Crystal & Space group & System & Method & Remark & Result & lab value \\
\hline
Sn & - & (110) film, about 12 Å thick, with Si for the outermost Sn & LDA & - & electronic DOS in a window of about ±0.2 eV centered on the Fermi energy 0.733 states/eV per atom & - \\
hafnium oxide (Hf$_{6}$O) & P$\bar{3}$1c & neutral interstitial oxygen (O$_{i}$), supercell size: 42 atoms, chemical potential limit: Hf-rich & PET-OMat-S (machine-learned potential) & - & E$_{form}$ 0.52 eV & - \\
yttrium gallium nitride (YGaN$_{2}$) & P3m1 & - & PBEsol & - & lattice constant a 3.519 Å; lattice parameter c 5.449 Å; D$_{calc}$ 5.303 g/cm³; average nearest-neighbor distance 2.020 Å; average distance from Y to its 4 nearest neighbors 2.194 Å & - \\
Si$_{2}$CGe & P3m1 & - & PBEsol & - & electronic DOS in a window of about ±0.4 eV centered on the Fermi energy 0.193 states/eV per atom & - \\
intermetallic Zn$_{3}$Al$_{5}$ & P2/m & magnesium replacing zinc (Mg$_{Zn}$) (next to 9 Al and 3 Zn), doped with 8.33% magnesium & PBEsol & - & electronic DOS in a window of about ±0.4 eV centered on the Fermi energy 0.334 states/eV per atom & - \\
(11$\bar{2}$0) aluminium monoxycarbide surface & P$\bar{6}$m2 & 6.9-Å-thick slab & PBEsol & doubtful: it includes the strain energy of another functional's geometry & surface formation energy 1.34 J/m2 & - \\
zircon-type hafnium(IV) silicate & - & - & PBE0@PBE & - & calculated VBM–CBM gap 8.19 eV & HfSiO4 (amorphous): band gap 6.0 eV \\
ferroelectric LiTaO3 & R3c & (11-20) surface, 5.2 Å film & PBE & - & IP 6.32 eV & - \\
intermetallic NiCu$_{4}$ & R$\bar{3}$m & - & EAM (force field) & - & lowest zone-centre optic mode frequency (negative when imaginary) 64.83 cm⁻¹ & - \\
(0 1 0) monoclinic zirconium oxide surface & - & 10.4-Å-thick slab & PBEsol & - & IP 3.60 eV & - \\
(1 1 0) L10 NiFe surface & P4/mmm & 10.5-Å-thick slab & PBEsol & - & surface formation energy 2.76 J/m2 & - \\
CrOBr & Pmmn & neutral O vacancy, 24-atom cell, from the pure elements & LDA & doubtful: it includes the strain energy of another functional's geometry & E$_{form}$ 5.34 eV & - \\
(0 1 0) intermetallic NbW$_{3}$ surface & Cmmm & 9.0-Å-thick slab & PBEsol & - & average nearest-neighbor distance 2.695 Å; film thickness (nucleus to nucleus) 6.811 Å; minimum nearest-neighbour distance 2.661 Å & - \\
(11$\bar{2}$0) lanthanum yttriate surface & P$\bar{3}$m1 & 5.7-Å-thick slab & HSE06@PBE & - & electron affinity χ 1.21 eV & - \\
wurtzite GaAs & P63mc & (11-20) surface, 10.0 Å film & PBE+D4 & - & calculated VBM–CBM gap 1.22 eV & bulk GaAs (phase not stated): band gap 1.42 eV (crystalline material) \\
ordered Ge$_{0.5}$Si$_{2.5}$N$_{4}$ & Pm & neutral germanium-on-silicon antisite defect (Ge$_{Si}$) (site 4 of 5), relative to the pure elements, supercell of 28 atoms & PBEsol & - & E$_{form}$ 2.48 eV & - \\